Calculated properties

Q: What does r²SCAN+rVV10 with HSE06 band edges give for a film of zircon-type HfSiO4(110) on rock-salt MgO(100)?
A: The valence band offset of HfSiO4 with respect to MgO is -1.86 eV and the conduction band offset of HfSiO4 with respect to MgO is -1.26 eV.

Task: estimate the r²SCAN+rVV10 with HSE06 band edges result for a film of cubic TiNiSn(110) on cubic BaSnO3(110).
Answer: valence band offset of TiNiSn with respect to BaSnO3 2.56 eV and conduction band offset of TiNiSn with respect to BaSnO3 0.569 eV

Q: What does r²SCAN+rVV10 with HSE06 band edges give for P212121 BaSiO3(001) on P63/mmc InGaO3(0001)?
A: The valence band offset of BaSiO3 with respect to InGaO3 is -0.00737 eV and the conduction band offset of BaSiO3 with respect to InGaO3 is 3.16 eV.

Task: estimate the r²SCAN+rVV10 with HSE06 band edges result for a film of orthorhombic BaZnF4(010) on cubic BeS(110).
Answer: valence band offset of BaZnF4 with respect to BeS -3.26 eV and conduction band offset of BaZnF4 with respect to BeS -0.177 eV